DFT results

[LDA] Mn5B6 in Cmmm, FM spin arrangement: average DOS within approximately ±0.4 eV of the Fermi level = 0.724 states/eV per atom, spin polarization around the Fermi energy = 19.09 %
[PBEsol] Cu2CdGeTe4 in P1: average DOS within approximately ±0.4 eV of the Fermi level = 0.366 states/eV per atom, energy difference ΔE with respect to the I-42m ordered configuration = 49.09 meV per atom
[r2SCAN] CuCrO4 in Cmcm, +1.6% [100] uniaxial strain (remark: doubtful: this method may have relaxed the cell to another structure than the given one): average DOS within approximately ±0.4 eV of the Fermi level = 0.291 states/eV per atom
[BEEF-vdW] Sc4TiMnCo6 in P-3m1: average DOS within approximately ±0.4 eV of the Fermi level = 1.159 states/eV per atom, spin polarization around the Fermi energy = -7.16 %, largest atomic spin magnetic moment = 2.527 μ_B
[vdW-DF-C09] CV2 in Pbcn, at 10 GPa: average DOS within approximately ±0.4 eV of the Fermi level = 0.625 states/eV per atom
[LDA] Zr4SnTe10 in C2/m: average DOS within approximately ±0.4 eV of the Fermi level = 0.359 states/eV per atom
[r2SCAN] MoRu12 in Im-3, biaxially strained by +1.5% in the (001) plane: average DOS within approximately ±0.4 eV of the Fermi level = 1.102 states/eV per atom, strain energy E_s = 9.891 meV per atom, half-trace of the in-plane stress tensor (compression negative) = 7.316 GPa
[PBEsol+SOC] YPt5 in Cm: average DOS within approximately ±0.4 eV of the Fermi level = 0.853 states/eV per atom
[rMS-RPBEl] Au2CuAlTe4 in Aem2, at 1.5 GPa: average DOS within approximately ±0.4 eV of the Fermi level = 0.506 states/eV per atom
[HISS] NbCo2 in P63/mmc: average DOS within approximately ±0.4 eV of the Fermi level = 0.374 states/eV per atom, spin polarization around the Fermi energy = 11.45 %, largest atomic spin magnetic moment = 2.095 μ_B
[r2SCAN] MoNi9As2 in P4/mmm, +3.6% biaxial strain in the (110) plane, other dimensions held: average DOS within approximately ±0.4 eV of the Fermi level = 1.047 states/eV per atom, strain energy E_s = 36.59 meV per atom, half-trace of the in-plane stress tensor (compression negative) = 13.25 GPa
[r2SCAN] RuIr2Co in Pmmm, spins up-up-down: average DOS within approximately ±0.4 eV of the Fermi level = 0.995 states/eV per atom, spin polarization around the Fermi energy = -8.15 %, largest atomic spin magnetic moment = 1.818 μ_B
[LDA] TaMoN2 in P-3m1: average DOS within approximately ±0.4 eV of the Fermi level = 0.377 states/eV per atom
[optB88-vdW] La2Ag3Al in Fmmm: average DOS within approximately ±0.4 eV of the Fermi level = 0.835 states/eV per atom
[TPSS] HfSn3S7Te in P3m1: average DOS within approximately ±0.4 eV of the Fermi level = 0.183 states/eV per atom
[vdW-DF] ε1-Cu3Ge in Pmmn: average DOS within approximately ±0.4 eV of the Fermi level = 0.262 states/eV per atom